Calculated properties

PBEsol run on tin disulfide (SnS2) (space group Fd-3m, no. 227) finished: volume = 23.1 Å³/atom